Calculated properties

| compound | space group | method | result |
|---|---|---|---|
| Ca2Ni4RhSb3 | P-4m2 | r2SCAN | size of the spin moment per rhodium atom with spin-orbit interaction included 0.32 Bohr magnetons |
| Mg2NiAu | P4/mmm | r2SCAN | size of the spin moment per nickel atom with spin-orbit interaction included 0.36 Bohr magnetons |
| KUNb6Cl18 | R3 | r²SCAN+U | size of the spin moment per uranium atom with spin-orbit interaction included 2.59 Bohr magnetons; net μ_spin (SOC) 2.90 μB per formula unit |
| ScNiRuSn | F-43m | r2SCAN | size of the spin moment per nickel atom with spin-orbit interaction included 0.56 Bohr magnetons; size of the spin moment per ruthenium atom with spin-orbit interaction included 0.47 Bohr magnetons; net μ_spin (SOC) 0.98 μB per formula unit |
| ScZrV2Sb2 | I4mm | r2SCAN | size of the spin moment per vanadium atom with spin-orbit interaction included 1.84 Bohr magnetons |
| Sr2YPtO6 | Fm-3m | r2SCAN | size of the spin moment per platinum atom with spin-orbit interaction included 0.06 Bohr magnetons; net μ_spin (SOC) 0.17 μB per formula unit |
| half-Heusler MnCoSb | F-43m | r2SCAN | size of the spin moment per manganese atom with spin-orbit interaction included 3.68 Bohr magnetons; size of the spin moment per cobalt atom with spin-orbit interaction included 0.52 Bohr magnetons; net μ_spin (SOC) 3.12 μB per formula unit |
| MnH2I5 | P1 | r²SCAN+U+rVV10 | size of the spin moment per manganese atom with spin-orbit interaction included 4.47 Bohr magnetons |
| BaYbSi4N7 | P63mc | r2SCAN | size of the spin moment per ytterbium atom with spin-orbit interaction included 0.84 Bohr magnetons; net μ_spin (SOC) 0.91 μB per formula unit |
| CeNp3S4 | Cmmm | r2SCAN | size of the spin moment per cerium atom with spin-orbit interaction included 0.91 Bohr magnetons; size of the spin moment per neptunium atom with spin-orbit interaction included 3.49 Bohr magnetons |
| Rb3Np(PO4)2 | C2/m | r2SCAN | size of the spin moment per neptunium atom with spin-orbit interaction included 3.33 Bohr magnetons; net μ_spin (SOC) 3.88 μB per formula unit |
| chi-WCo3 | - | r2SCAN | size of the spin moment per cobalt atom with spin-orbit interaction included 1.12 Bohr magnetons |
| CmSbS | P4/nmm | r2SCAN | magnitude of the Cm spin magnetic moment with spin-orbit coupling 6.55 Bohr magnetons |
| LiPuH2Cl8 | P-1 | r²SCAN+rVV10 | size of the spin moment per plutonium atom with spin-orbit interaction included 2.95 Bohr magnetons |
| UOSeBr | R3m | r²SCAN+rVV10 | size of the spin moment per uranium atom with spin-orbit interaction included 0.89 Bohr magnetons; net μ_spin (SOC) 0.89 μB per formula unit |
| BaFeOsP2 | I-4m2 | r2SCAN | size of the spin moment per iron atom with spin-orbit interaction included 2.01 Bohr magnetons |
| Pa2O4F | R-3m | r2SCAN | size of the spin moment per protactinium atom with spin-orbit interaction included 0.28 Bohr magnetons; net μ_spin (SOC) 0.71 μB per formula unit |
| Rb2CdU2Se6 | C2/m | r²SCAN+rVV10 | size of the spin moment per uranium atom with spin-orbit interaction included 1.89 Bohr magnetons; net μ_spin (SOC) 3.78 μB per formula unit |
| Mn2Rh9Ir | P4/mmm | r2SCAN | size of the spin moment per manganese atom with spin-orbit interaction included 3.73 Bohr magnetons |
| Na2YNpTe4 | P2/m | r²SCAN+rVV10 | size of the spin moment per neptunium atom with spin-orbit interaction included 3.68 Bohr magnetons |
| Fr2MnF4 | I4/mmm | r²SCAN+U | size of the spin moment per manganese atom with spin-orbit interaction included 4.22 Bohr magnetons |
| Cs5U2F12 | C2/m | r²SCAN+U | size of the spin moment per uranium atom with spin-orbit interaction included 1.99 Bohr magnetons; net μ_spin (SOC) 4.77 μB per formula unit |
| GdIr2B2 | Fddd | r2SCAN | size of the spin moment per gadolinium atom with spin-orbit interaction included 7.07 Bohr magnetons; net μ_spin (SOC) 7.30 μB per formula unit |
| NiTeO3 | Pnma | r²SCAN+U | size of the spin moment per nickel atom with spin-orbit interaction included 1.70 Bohr magnetons |
| AmMo2O7F | P2/c | r2SCAN | size of the spin moment per americium atom with spin-orbit interaction included 5.04 Bohr magnetons |
| Ni7Ir3 | C2/m | r2SCAN | size of the spin moment per nickel atom with spin-orbit interaction included 0.85 Bohr magnetons; net μ_spin (SOC) 7.56 μB per formula unit |
| Al2SbO6 | P42/mnm | r2SCAN | size of the spin moment per oxygen atom with spin-orbit interaction included 0.14 Bohr magnetons; net μ_spin (SOC) 0.89 μB per formula unit |
| CeAsTe | I4/mmm | r²SCAN+rVV10 | size of the spin moment per cerium atom with spin-orbit interaction included 0.72 Bohr magnetons |
| RbGaUCl6 | P-31c | r²SCAN+U | size of the spin moment per uranium atom with spin-orbit interaction included 1.78 Bohr magnetons; net μ_spin (SOC) 1.90 μB per formula unit |
| NiNp3O10 | P-1 | r²SCAN+U | size of the spin moment per nickel atom with spin-orbit interaction included 1.66 Bohr magnetons |
| Rb3LiPu2Se6 | C2/m | r²SCAN+rVV10 | size of the spin moment per plutonium atom with spin-orbit interaction included 3.99 Bohr magnetons; net μ_spin (SOC) 7.75 μB per formula unit |
| AgCrNpO6 | P-31c | r²SCAN+U | size of the spin moment per silver atom with spin-orbit interaction included 0.40 Bohr magnetons; size of the spin moment per chromium atom with spin-orbit interaction included 1.76 Bohr magnetons; size of the spin moment per neptunium atom with spin-orbit interaction included 1.05 Bohr magnetons; size of the spin moment per oxygen atom with spin-orbit interaction included 0.18 Bohr magnetons; net μ_spin (SOC) 1.96 μB per formula unit |